Computed values

Calculations on the etch step (*Si)SiH2F + H2O(g) → *SiH + SiH2F(OH)(g) (H2O breaking the last Si-Si back bond) on hydrogen-terminated silicon (111) with one Si-H bond per top-layer atom (1.15 nm² supercell) with r2SCAN+rVV10 yield a length of the new Si-H bond in the product of 1.49 Å.